- bare Ru(0001) versus methylated amorphous SiO$_{2}$ (a model of SiOCH), with 2.8 Si-CH$_{3}$ and 1.4 OH per nm², initial uptake of bis(ethylcyclopentadienyl)ruthenium with no inhibitor, precursor partial pressure 10 Pa: transition-state theory on rev-vdW-DF2//r2SCAN+rVV10 (no better than guessing on published processes) (remark: this method missed its lab check on sticking probabilities; first steps on ideal surfaces, not a film's selectivity; one patch of a glass that a learned potential made; the limits are for a further step that takes 1 s or no time; the slab may have a lower form; this approach missed its lab check on selectivity; uptake on Ru(0001) may be too high; uptake on SiOCH may be too high) lower limit of log10 of the uptake rate on Ru(0001) over that on SiOCH (150 °C) 19.1, upper limit of log10 of the uptake rate on Ru(0001) over that on SiOCH (150 °C) 22.0